rev-vdW-DF2 gives the reaction Cu(acac)* → Cu(CH3C(O)CHC(CH2)O)* + H* on Al/Cu-terminated θ-CuAl2(101) (acac: acetylacetonate) a TS C···H distance (bond cleavage) of 1.70 Å, a TS imaginary mode frequency with a frozen slab (absolute value) of 1073 cm^-1, a net QTAIM charge on the adsorbate in the transition state of -2.66 e and a zero-point energy contribution to the forward activation barrier of -0.19 eV.

optB88-vdW//rev-vdW-DF2 predicts that *HCHO → *CH2 + *O on CH2CHCH2*-precovered Ir(111), 2.9 CH2CHCH2* nm⁻² (1.03 nm² cell) (remark: the same calculation in rev-vdW-DF2 missed its lab check on clean surfaces' barriers; any barrier to entering the layer is left out) has an apparent activation energy relative to the gas-phase reactant of 0.03 eV.

PBEsol ΔSCF on HSE06 geometries predicts that an O atom (bonded to 2 Si at 1.60 to 1.61 Å with an angle of 162°; 4.4 Å from the defect's centre; 1.8 Å into the amorphous SiO2 from the interface) at a Si dangling bond (backed by three Si, a centre of the Pb family) (charge +1; 1.5 Å into the Si from the interface) in a stack of SiO2/Si(111) stack (structure 2) (remark: atoms' shifts narrowly missed their lab check; one small model of the interface; a final state kept from drawing electrons into an empty level) has a XPS binding-energy shift of O 1s from the same atom's defect-free value of 0.31 eV, an O 1s core-level shift in the initial-state approximation, with respect to the same atom in the absence of the defect of 0.32 eV and an O 1s ΔBE, final-state part (with defect minus without, same atom) of -0.01 eV.

r2SCAN + T-matrix and Boltzmann transport gives a silicon atom occupying an oxygen lattice site (SiO) in bixbyite indium oxide (charge +4, Si relaxed off the site, like an interstitial beside a vacancy, no free-carrier scattering, 1e20 defects/cm³) (remark: this method missed its lab check on dopants that give free carriers; the defect's scattering is probably a little low) a reduction in lattice thermal conductivity at 300 K of 52 % and a defect contribution to the thermal resistivity at 300 K of 82 m K/kW.

r2SCAN+rVV10 on rev-vdW-DF2 geometries predicts that an ordered monolayer of the sulfonic acid C4H10O3S (R-SO3H → RSO3* + ½ H2, R = butyl) on bare Al(111) (3.63 molecules per nm², 1 per cell) (remark: not checked against measurements) has a bare-substrate work function of 4.17 eV.

RPBE on r2SCAN+rVV10 geometries predicts that a short-circuited TaN(111)/Hf0.5Zr0.5O2(001)/TaN(111) capacitor with a polar Pca2_1 film and Ta-terminated electrodes (8 cation planes thick, ordered alloy, rock-salt TaN strained to fit the film, abrupt single-domain model, polarization counted from cubic fluorite, with 1/2 O removed and 1/2 N added for each outermost cation at its top interface, polarized toward the top interface) (remark: not checked against measurements; an electrode reconstructed; a band edge is near the Fermi level in r2SCAN+rVV10, so carriers may spill into the film) has an electric field in the film perpendicular to the interfaces (positive in the polarisation direction) of -3.7 MV/cm.

r2SCAN with half a core hole predicts that an O atom (neighbours Ga at 1.85 Å (which has 4 O), In at 2.22 Å (6 O), In at 2.33 Å (6 O), In at 2.38 Å (6 O)) in non-crystalline In-Ga oxide of metal composition In:Ga = 2:1 (defect-free, quenched sample 7, 1 eV broadening, energy scale calibrated to ZnO's measured peak) (remark: not checked against measurements; a learned potential made the glass) has an O K-edge absorption cross section at the 1st of 2 peaks of 1.35 Mb and a σ_abs at O K-edge peak 2 of 2 of 0.94 Mb.

r2SCAN gives Si3Ge:Be (P-4m2, [Be] = 7.5×10²⁰ cm⁻³, 6.25% of Ge sites) (ordered alloy, periodic array of neutral dopants, at the undoped r2SCAN lattice, no spin-orbit coupling) (remark: the same calculation in HSE06 missed its lab check) a rigid-band optical mass of the undoped host at the same hole density of 0.373 m₀ and an unscreened plasmon energy of the undoped host at matched hole density in the rigid-band approximation (RBA) of 2.36 eV.